{"formula": "CoCuSi2", "sg": "Pmn21", "xc": "SevenNet-0 (machine-learned potential)", "remark": "doubtful: it relaxed to a cell whose proportions differ from the given one's by over 8%; without LO-TO splitting", "highest Γ-point phonon frequency [cm-1]": 363}
{"formula": "Ag2As2Ba", "sg": "I4/mmm", "xc": "PET-MAD-S 1.6 (machine-learned potential)", "E_form [eV per atom]": -0.60}
{"formula": "HfS4Zr", "sg": "C2/m", "case": "two-dimensional crystal, 1 layer thick", "xc": "HSE06@PBE", "computed Eg [eV]": 2.05}
{"formula": "TaSnSe4", "sg": "P-3m1", "case": "As substituting for Se (next to 3 Sn), 1 in 16", "xc": "PBE+D3(BJ)", "length of lattice vector a [angstrom]": 3.624, "unit-cell parameter c [angstrom]": 12.19, "average of the 3 shortest interatomic distances from the doping site [angstrom]": 2.671, "relative change in volume per atom [%]": -0.528}
{"formula": "ReW3(0001) surface", "sg": "R-3m", "case": "film thickness 4.5 Å", "xc": "r2SCAN", "density of electronic states g(E) within roughly 0.2 eV on either side of the Fermi level [states/eV per atom]": 1.133}
{"formula": "C3MoNbW(010) surface", "sg": "Amm2", "case": "film thickness 5.9 Å", "xc": "PBE", "density of electronic states g(E) within roughly 0.2 eV on either side of the Fermi level [states/eV per atom]": 0.587}
{"formula": "Al2AsN(010) surface", "sg": "Cm", "case": "film thickness 8.9 Å", "xc": "r2SCAN", "surface energy per unit area [J m-2]": 0.49}
{"formula": "HfZrBr7Cl", "sg": "P1", "xc": "LDA", "computed Eg [eV]": 2.67}
{"formula": "Ti2IrNiSi2", "sg": "Pmn21", "case": "(100) surface, 7.4 Å film", "xc": "LDA", "density of electronic states g(E) within roughly 0.2 eV on either side of the Fermi level [states/eV per atom]": 0.858}
{"formula": "4H-silicon carbide", "case": "neutral interstitial oxygen atom (O_i), 32-atom supercell at -0.75% (0001) epitaxial strain", "xc": "PBE", "max. displacement of host atoms [angstrom]": 0.466}
{"formula": "BiSb3Se3Te3", "sg": "Cm", "case": "two-dimensional crystal, 1 layer thick", "xc": "PET-OMat-S+D3(BJ) (machine-learned potential)", "energy of cleavage [J m-2]": 0.38}
{"formula": "Al2AsP(11-20) surface", "sg": "R3m", "case": "film thickness 7.9 Å", "xc": "PBE+D3(BJ)", "computed Eg [eV]": 1.23}
{"formula": "hcp Ag", "sg": "P63/mmc", "case": "(0001) surface, 14.4 Å film", "xc": "PBEsol", "remark": "doubtful: it includes the strain energy of another functional's geometry", "surface energy per unit area [J m-2]": 0.98, "measured": "Ag (Fm-3m): mean surface energy = 1.13 J/m²"}
{"formula": "BiSb3Te6", "sg": "Pm", "xc": "PET-OMat-S+D3(BJ) (machine-learned potential)", "Voigt–Reuss–Hill shear modulus [GPa]": 15.90, "Young's modulus (Voigt–Reuss–Hill average) [GPa]": 40.52, "highest Gamma-point phonon wavenumber of the calculated cell [cm-1]": 158.6, "Poisson's ratio (Hill)": 0.275, "longitudinal acoustic velocity (polycrystalline average) [km/s]": 2.732, "transverse sound velocity vt of the polycrystalline aggregate [km/s]": 1.523, "measured": "Bi0.5Sb1.5Te3 (alloy, R-3m): shear modulus = 21.1 GPa (initial sample before powdering, 4 mass% excess Te, ultrasonic), Young's modulus = 45 GPa (polycrystal, ball milled, spark plasma sintered, grain size about 63 um, PEM), Poisson's ratio = 0.292 (initial sample before powdering, 4 mass% excess Te, ultrasonic)"}
{"formula": "BiGaO3", "sg": "R3c", "xc": "PBE", "E_form [eV per atom]": -1.43}
{"formula": "Pt2Mo-type MoNi2", "sg": "Immm", "case": "(110) surface, 6.3 Å film", "xc": "PBEsol", "surface energy per unit area [J m-2]": 2.58}